Q: What does r²SCAN give for Ba2WO2N2 (0 0 1) (C2/m)?
A: The EA (semi-local DFT) is 1.66 eV and the ionisation potential from a semi-local functional is 4.62 eV.

Q: What does r²SCAN give for Pd2TlP2 (I4/mmm)?
A: The mass density is 7.62 g/cc, the decomposition energy ΔEd (compound minus competing phases) is 187 meV atom⁻¹, the atomisation energy per atom is 3.63 eV/atom and the electronic DOS g(EF) is 0.38 per eV per atom.

Task: estimate the r²SCAN result for Ti8IrTaO20 (I-4).
Answer: mass density 5.12 g/cc, decomposition energy ΔEd (compound minus competing phases) 52 meV atom⁻¹ and atomisation energy per atom 6.69 eV/atom

Q: What does r2SCAN+rVV10 give for RaB2O4 (Pbcn)?
A: The calculated band gap Eg is 4.78 eV.

Task: estimate the HSE06 result for Gd4Si3O12 (R3).
Answer: calculated band gap Eg 6.48 eV

Task: estimate the r²SCAN result for Ti7TcO16 (1 0 0) (P21/m) (on: cation).
Answer: energy of adsorption of H2O at a metal or metalloid ion site -0.77 eV, energy of adsorption of NH3 at a metal or metalloid ion site -1.00 eV and adsorption energy difference (H2O minus NH3) at a metal or metalloid cation site 0.23 eV

Q: What does r²SCAN give for W5RuOsIr5 (P2/m)?
A: The mass density is 20.45 g/cc, the decomposition energy ΔEd (compound minus competing phases) is 39 meV atom⁻¹, the atomisation energy per atom is 7.73 eV/atom and the electronic DOS g(EF) is 0.57 per eV per atom.

Task: estimate the HSE06 result for wurtzite gallium arsenide.
Answer: calculated smallest valence-to-conduction band separation at the same k-point 1.33 eV and calculated Eg^SOC 1.21 eV
As measured, GaAs (F-43m) has a band gap of 1.43 eV (bulk). As measured, GaAs (phase not stated) has a band gap of 1.42 eV (approximate, undoped).

Task: estimate the r²SCAN result for Sc3SiB6 (P2/m).
Answer: average volume per atom 11.0 A^3/atom

Task: estimate the r²SCAN result for KNa11Rh6F36 (01-12) (P321).
Answer: surface formation energy 0.34 J m⁻²

Task: estimate the r2SCAN+rVV10 result for Cs3Ag2H4Br4F5 (P-42m).
Answer: ΔHf -1.67 eV/atom

Q: What does r²SCAN give for half-Heusler ZrIrAs (elements: metals)?
A: The E_form of the lowest-energy stoichiometric antisite pair is 4.11 eV.